crystal & symmetry & case & method & remark & result \\
\hline
Ta$_2$Si & I4/mcm, No. 140 & Si excess of 0.2 at.% & RPBE + transition-state theory with r²SCAN vibrations & the same calculation in r2SCAN missed its lab check on diffusion in compounds; a lower path may exist & diffusion activation energy Q of Ta in the c direction at 300 °C (net atomic transport, not tracer) 4.14 eV; log10 D_Ta (cm²/s) at 100 °C, ∥ c, net transport, not tracer -60.4; log10 D_Ta (cm²/s) at 300 °C, ∥ c, net transport, not tracer -40.9; log10 D_Ta (cm²/s) at 400 °C, ∥ c, net transport, not tracer -35.5 \\
TaSi2 & P6222 & stoichiometric crystal & r²SCAN + transition-state theory with r²SCAN vibrations & this method missed its lab check on diffusion in compounds; a lower path may exist & Arrhenius activation energy of the basal-plane mass-transport diffusion coefficient of Ta (not the tracer coefficient) at 300 °C 6.44 eV; log10 of the mass-transport (not tracer) diffusion coefficient of Ta in cm²/s at 100 °C in the basal plane -87.1; log10 of the mass-transport (not tracer) diffusion coefficient of Ta in cm²/s at 300 °C in the basal plane -56.7; log10 of the mass-transport (not tracer) diffusion coefficient of Ta in cm²/s at 400 °C in the basal plane -48.3; D$_0$ of Ta for net transport (not tracer), ⟂ c 0.7 cm²/s; basal-plane activation volume ΔV* of the net-transport diffusion coefficient of Ta (not the tracer coefficient) 1.23 atomic volumes \\